First-principles data

We ran ωB97M-V//r2SCAN+rVV10 on the reaction (O)2Zr(NEtMe)2* + H2O → (O)2Zr(NEtMe)(OH)* + HNEtMe (co-reactant's ligand exchange; following O-H* + Zr(NEtMe)4 → O-Zr(NEtMe)3* + HNEtMe and then O-H* + O-Zr(NEtMe)3* → (O)2Zr(NEtMe)2* + HNEtMe; the grafted Zr is bonded to four O of the surface) on hydroxylated monoclinic ZrO2(-111), with 4.5 bridging OH per nm² (1.33 nm² cell) (remark: r2SCAN+rVV10 missed its lab check on barriers; the path ends above the lowest product, and the step's own rise may be far lower; the reference surface relaxed to a lower form) and found that its overall barrier (largest rise from any state to a later one, desorption included) is 2.29 eV.
We ran RPBE//rev-vdW-DF2 on the reaction Al(CH3)2Cl* → Al(CH3)Cl* + CH3* on Al/Ni-terminated NiAl(110) precovered with 3.0 Me-amd per nm² (1.64 nm² cell, Me-amd: N,N'-dimethylacetamidinate) (remark: the reactant is unbound in this method, so this means little) and found that its activation barrier from the adsorbed reactant is 2.83 eV.